Calculated properties

KLaGeS4 (P21) by r²SCAN and r²SCAN+rVV10 → highest polar longitudinal frequency 441 cm-1
fluorite-type SrCl2 (Fm-3m) by r²SCAN and r²SCAN+rVV10 → highest polar longitudinal frequency 233 cm-1 [expt.: zone-centre LO phonon 228 cm⁻¹ (fluorite, F1u mode, infrared)]
lanthanum tungsten oxide La2WO6 (P2_12_12_1, No. 19) by r²SCAN → highest polar longitudinal frequency 819 cm-1
iodine oxytrifluoride (IOF3) (P2_12_12_1, No. 19) by r²SCAN and r²SCAN+rVV10 → highest polar longitudinal frequency 848 cm-1
Y2CrSbO7 (Imma) by r²SCAN+U and HSE06 → highest polar longitudinal frequency 784 cm-1
DySCl (P2_1/c, No. 14) by r²SCAN → highest polar longitudinal frequency 352 cm-1
C7H6N4Zn (C2/c, No. 15) by r²SCAN and r²SCAN+rVV10 → highest polar longitudinal frequency 3212 cm-1
beta-YF3-type gadolinium(III) fluoride by r²SCAN and HSE06 → highest polar longitudinal frequency 496 cm-1
strontium calcium telluride SrCaTe2 (R-3m, No. 166) by r²SCAN and r²SCAN+rVV10 → highest polar longitudinal frequency 217 cm-1
cesium lanthanum niobium oxide CsLaNb2O7 (P4/mmm, No. 123) by r²SCAN → highest polar longitudinal frequency 926 cm-1
Tl2Sn2S3 (C2/c) by r²SCAN and r²SCAN+rVV10 → highest polar longitudinal frequency 300 cm-1
κ-gallium sesquioxide (Pna2_1, No. 33) by r²SCAN → highest polar longitudinal frequency 778 cm-1
Nd3BeCrS7 (P63) by r²SCAN and HSE06 → highest polar longitudinal frequency 547 cm-1
γ-selenious anhydride by r²SCAN and r²SCAN+rVV10 → highest polar longitudinal frequency 958 cm-1
sodium aurate (NaAuO2) (Cmcm, No. 63) by r²SCAN → highest polar longitudinal frequency 690 cm-1
Zn2K2Si8O19 (C2, No. 5) by r²SCAN → highest polar longitudinal frequency 1232 cm-1
Ba7HfB6O18 (R-3, No. 148) by r²SCAN → highest polar longitudinal frequency 1349 cm-1
GaLiSi2O6 clinopyroxene (C2/c, No. 15) by r²SCAN → highest polar longitudinal frequency 1194 cm-1
SnBa2OF6 (Cc, No. 9) by r²SCAN → highest polar longitudinal frequency 832 cm-1
copper magnesium indium sulfide CuMg2InS4 (I-42m, No. 121) by r²SCAN → highest polar longitudinal frequency 402 cm-1
Te2SO7 (Pmn2_1, No. 31) by r²SCAN and r²SCAN+rVV10 → highest polar longitudinal frequency 1197 cm-1
strontium scandium oxide Sr2Sc2O5 (C2/m, No. 12) by r²SCAN → highest polar longitudinal frequency 719 cm-1
dipotassium rhodizonate (KC3O3) by r²SCAN → highest polar longitudinal frequency 1636 cm-1
magnesium manganese tungsten oxide Mg2MnWO6 (R3, No. 146) by r²SCAN+U and HSE06 → highest polar longitudinal frequency 808 cm-1
SrCaCoP2O8 (P-1, No. 2) by PBEsol+U → highest polar longitudinal frequency 1126 cm-1
BaIn2O4 (P21/m) by r²SCAN → highest polar longitudinal frequency 550 cm-1
tetragonal diruthenium trisilicide by r²SCAN → highest polar longitudinal frequency 527 cm-1
KCu2TaSe4 (Ama2) by r²SCAN and r²SCAN+rVV10 → highest polar longitudinal frequency 297 cm-1
CuAu-ordered GaInP2 by r²SCAN → highest polar longitudinal frequency 368 cm-1 [expt.: Ga0.5In0.5P (R3m): zone-centre LO phonon 380 cm⁻¹ (film, GaP-like LO mode, spontaneously ordered alloy, approximate, Raman scattering)]
double perovskite RuHoSr2O6 by r²SCAN and HSE06 → highest polar longitudinal frequency 734 cm-1
ZnMoTeO6 (P21212) by r²SCAN and r²SCAN+rVV10 → highest polar longitudinal frequency 982 cm-1
orthorhombic caesium lead bromide by r²SCAN and r²SCAN+rVV10 → highest polar longitudinal frequency 155 cm-1